TlCuTe (space group Pnma) by r2SCAN+rVV10 -> ΔE_f -0.17 eV/atom
Li2BaPd2 (space group P4/mmm) by DFT-r2SCAN -> electrical resistivity due to phonon scattering at room temperature in the direction of highest conductivity, calculated with r²SCAN 7.90 μΩ-cm, ρ_max/ρ_min over crystal directions in r2SCAN 2.52, r2SCAN electron-phonon resistivity at 77 K in the Ziman approximation 2.33 μΩ-cm, phonon-limited temperature coefficient of resistivity α (r2SCAN, 300 K) 0.365 % per K, τ_Drude (300 K, r2SCAN) 25.9 fs, plasma energy ħω_p (r2SCAN) 3.78 eV
Li2MgCd2Ga (space group Pmma) by DFT-PBEsol -> atomic volume 17.8 Å³/atom
AlO(OH) (space group Pmn21) by a fit to the RPA's screening (on r2SCAN's bands) -> range-separation parameter μ 1.52 Å⁻¹
Sn3Te2I2 (space group R-3m) by DFT-r2SCAN -> magnetic moment per atom 0.00 Bohr magnetons per atom
α-LiSiON by r2SCAN+rVV10 -> atomic volume 9.7 Å³/atom
half-Heusler HfIrSb (space group F-43m), temperature: 300 by DFT-r2SCAN -> r2SCAN-BTE phonon thermal conductivity at room temperature, maximised over all directions 22.31 W/mK, 300 K lattice thermal conductivity (LTC) in the lowest-κ direction from r2SCAN Boltzmann transport calculations 22.31 W/mK, κ_L,max/κ_L,min at room temperature (r2SCAN, BTE) 1.00, isotopically pure average lattice thermal conductivity at room temperature (r2SCAN, BTE) 22.79 W/mK, ⟨Γ/ω⟩ (phonon BTE, r2SCAN, 300 K) 0.3 %, off-diagonal fraction κ_OD/κ_L at room temperature (BTE, r2SCAN) 0.0 %
WMoBC (space group Cmcm) by DFT-r2SCAN -> atomic volume 10.3 Å³/atom